Calculated properties

hydrogen-passivated silicon (001) surface with 2×1 periodicity, reaction GaCl3(g) + H* → GaCl2* + HCl(g) (exchange with a surface group; the two bonds swap partners) at a surface Ge atom next to Ge, slab model with a 2.36 nm² lateral cell by HSE06-D3(BJ)//r²SCAN+rVV10 (remark: not checked against measurements) => reactant adsorption energy (negative if bound) -0.84 eV, E_rxn (separated products vs. separated reactants) -0.17 eV, pre-desorption reaction energy, from separated reactants to adsorbed products -0.56 eV, energy required to desorb the gaseous product 0.39 eV
α-cristobalite SiO2(101) with 4.9 single silanols per nm², reaction O-Si(nPr)Cl2* + H2O → O-Si(nPr)Cl(OH)* + HCl (co-reactant's ligand exchange; following O-H* + Si(nPr)Cl3 → O-Si(nPr)Cl2* + HCl; the grafted Si is bonded to one O of the surface), 1.63 nm² cell by ωB97M-V//r²SCAN+rVV10 with a CCSD(T) cluster correction (remark: not checked against measurements) => reactant adsorption energy (negative if bound) -0.53 eV, E_rxn (separated products vs. separated reactants) -0.31 eV, pre-desorption reaction energy, from separated reactants to adsorbed products -0.67 eV, energy required to desorb the gaseous product 0.36 eV
bare Ge(100) with asymmetric dimers in a p(2×2) arrangement, reaction MoO2Cl2 → MoO2Cl* + Cl* (dissociative adsorption), slab model with a 1.28 nm² lateral cell by HSE06-D3(BJ)//r²SCAN+rVV10 (remark: not checked against measurements) => reactant adsorption energy (negative if bound) -1.65 eV, energy of reaction, from isolated reactants to product -2.08 eV, energy change from the separated reactants to the product, at the best site located -2.31 eV
monoclinic ZrO₂(-111) ALD starting surface with 4.5 bridging hydroxyls (OH) per nm², reaction O-H* + SiH(NMe2)3 → O-SiH(NMe2)2* + HNMe2 (first ligand exchange), slab model with a 1.33 nm² lateral cell by ωB97M-V//r²SCAN+rVV10 (remark: not checked against measurements; a more strongly bound state lies off this path) => reactant adsorption energy (negative if bound) -1.11 eV
bare (100) surface of MgO, etch step CH3F(g) → CH3 (on 1 O) + F (on 1 Mg) (CH3F breaking its C-F bond), simulation box with 1.41 nm² in-plane area by rev-vdW-DF2//r²SCAN+rVV10 (remark: not checked against measurements) => E_ads of the reactant (negative if bound) -0.33 eV, ΔE_rxn from isolated reactants to product -0.24 eV
4H-SiC(0001), with one OH on each top Si atom, reaction O-H* + SiMe3(NMe2) → O-SiMe3* + HNMe2 (first ligand exchange), slab model with a 0.98 nm² lateral cell by RPBE//r²SCAN+rVV10 (remark: not checked against measurements; on the hexagonally stacked one of this polytype's two terraces) => reactant adsorption energy (negative if bound) 0.41 eV, E_rxn (separated products vs. separated reactants) 0.31 eV, pre-desorption reaction energy, from separated reactants to adsorbed products 0.51 eV, energy required to desorb the gaseous product -0.20 eV
hydroxyl-covered α-Al₂O₃(0001) surface bearing 15.3 bridging OH groups nm⁻², reaction OH* + EtSH → SEt* + H2O (surface group's replacement), slab model with a 1.37 nm² lateral cell by ωB97M-V//r²SCAN+rVV10 (remark: not checked against measurements) => reactant adsorption energy (negative if bound) -0.49 eV, E_rxn at the most stable site found (separated products vs. separated reactants) 1.19 eV
Si(111), with one H on each top Si atom, etch step F2(g) → F (on a further Si) + F (on the site's own Si), with the surface's Si-Si (the named bond) and Si-Si parted (the first reaction of F2 near the Si-Si back bond of (*Si)2SiF2; once the site has reacted with 1 HF), 1.15 nm² cell by HSE06-D3(BJ)//r²SCAN+rVV10 (remark: not checked against measurements) => reactant adsorption energy before reaction (negative means binding) -0.04 eV, reaction energy referenced to the separated reactants -5.85 eV
amorphous Si3N4 with 4.3 F and 4.3 NH per nm², etch step (*N)3SiF + HF(g) → (*N)2SiF2 + *NH (HF breaking the Si-N back bond), at the Si that starts bonded to F at 1.58, N at 1.73, N at 1.77 and N at 1.80 Å, whose 1.80 Å bond breaks, 1.16 nm² cell by rev-vdW-DF2//r²SCAN+rVV10 (remark: not checked against measurements; one patch of a glass that a learned potential made; one site of one small amorphous model; the surface is metastable, as it has a lower form) => E_ads of the reactant (negative if bound) -0.47 eV
hydroxylated m-HfO₂(-111) (2.3 terminal OH nm⁻², 2.3 bridging OH nm⁻²), reaction O-Hf(MeCp)2(OMe)* + H2O → O-Hf(MeCp)2(OH)* + MeOH (co-reactant's ligand exchange; following O-H* + Hf(MeCp)2Me(OMe) → O-Hf(MeCp)2(OMe)* + CH4; the grafted Hf is bonded to one O of the surface), slab model with a 1.31 nm² lateral cell by RPBE//r²SCAN+rVV10 (remark: not checked against measurements) => reactant adsorption energy (negative if bound) -0.52 eV, E_rxn (separated products vs. separated reactants) -0.41 eV, E_rxn at the most stable site found (separated products vs. separated reactants) -0.58 eV, pre-desorption reaction energy, from separated reactants to adsorbed products -0.19 eV, energy required to desorb the gaseous product -0.22 eV
hydroxylated wurtzite ZnO(10-10), with 3.0 terminal OH, 3.0 bridging OH and 3.0 H2O per nm², reaction O-H* + ZrCl4 → O-ZrCl3* + HCl (first ligand exchange), slab model with a 1.34 nm² lateral cell by ωB97M-V//r²SCAN+rVV10 (remark: not checked against measurements; other bonds change too) => reactant adsorption energy (negative if bound) -2.49 eV, E_rxn (separated products vs. separated reactants) -1.17 eV, pre-desorption reaction energy, from separated reactants to adsorbed products -1.20 eV, energy required to desorb the gaseous product 0.03 eV
unrelaxed (coherent) Si₀.₇₅Ge₀.₂₅(001)-(2×1) layer with the in-plane lattice of Si, −1.0% strain, H-terminated surface, reaction GeH4(g) + H* → GeH3* + H2(g) (exchange with a surface group; the molecule's Ge atom gives one of its own H atoms to the leaving group, and takes the surface's) at a surface Si atom, slab model with a 2.36 nm² lateral cell by ωB97M-V//r²SCAN+rVV10 (remark: not checked against measurements; one random arrangement of the alloy) => reactant adsorption energy (negative if bound) -0.27 eV
clean Ge(001)-(2×1), reaction AsH3(g) → AsH2* + H* (dissociative adsorption; AsH2 goes to the Ge atom and H to the Sn atom) at the two atoms of one dimer (bare Ge and bare Sn), slab model with a 2.56 nm² lateral cell by rev-vdW-DF2//r²SCAN+rVV10 (remark: not checked against measurements) => reactant adsorption energy (negative if bound) -0.65 eV, energy of reaction, from isolated reactants to product -1.04 eV
bare NiO(100), ligand transfer O* + SOCl2 → O-SOCl* + Cl*, which hands Cl to a top Ni atom (originally bonded to 5 O), 1.38 nm² cell by rev-vdW-DF2//r²SCAN+rVV10 (remark: not checked against measurements; a surface atom is also pulled from its site) => reactant adsorption energy before reaction (negative means binding) -1.92 eV
β-ZrF₄(100) with one added ZrF₄ unit, ligand transfer F* + SiCl4 → Cl* + SiFCl3, which hands Cl to the added Zr atom (originally bonded to 6 F), periodic surface cell, 1.54 nm² in area by HSE06-D3(BJ)//r²SCAN+rVV10 (remark: not checked against measurements) => reactant adsorption energy before reaction (negative means binding) -0.53 eV, reaction energy at infinite separation of both reactants and products -0.23 eV, energy of the adsorbed product state with respect to the separated reactants -0.78 eV, E_des(product) 0.55 eV
clean (2×2)-reconstructed AlN(0001) with aluminum adatoms, reaction N2H4(g) → N2H3* + H* (dissociative adsorption; N2H3 goes to the Al rest atom and H to the Al adatom) at an adatom and the nearest rest atom (bare Al and bare Al), slab model with a 1.00 nm² lateral cell by HSE06-D3(BJ)//r²SCAN+rVV10 (remark: not checked against measurements) => reactant adsorption energy (negative if bound) -2.17 eV, energy of reaction, from isolated reactants to product -2.54 eV
bare Al(111), reaction MoF6 → MoF5* + F* (dissociative adsorption), 1.10 nm² cell by rev-vdW-DF2//r²SCAN+rVV10 (remark: not checked against measurements) => reactant adsorption energy (negative if bound) -2.96 eV, energy of reaction, from isolated reactants to product -2.74 eV, energy change from the separated reactants to the product, at the best site located -3.65 eV
Pt(111), with a quarter layer of O in fcc hollows (2×2), etch step *Pt + *OH + HF(g) → *Pt-F + H2O(g) (HF turning OH into H2O; once the site has reacted with 1 HF), periodic surface cell, 1.07 nm² in area by r²SCAN+rVV10 (remark: not checked against measurements; its electronic state is in doubt) => reactant adsorption energy before reaction (negative means binding) -0.51 eV, reaction energy at infinite separation of both reactants and products 0.50 eV, reaction energy ΔE = E(separated products) − E(separated reactants), best site found 0.40 eV, energy of the adsorbed product state with respect to the separated reactants -0.97 eV, E_des(product) 1.47 eV